According to r2SCAN, an O atom (bonded to 2 Ga and 2 Zn; 3.57 Å from the defect) at interstitial H (charge +1; as a hydroxyl; nearest metals Zn at 2.7 Å, Zn at 2.7 Å, Zn at 2.7 Å, Zn at 3.5 Å and In at 3.8 Å) in amorphous InGaZnO4 of low density (5.24 g/cm³) (remark: such values missed their lab check; a learned potential made the glass) has a ¹⁷O quadrupolar coupling constant C_Q of -3.15 MHz and a quadrupolar asymmetry parameter ηQ of 0.20.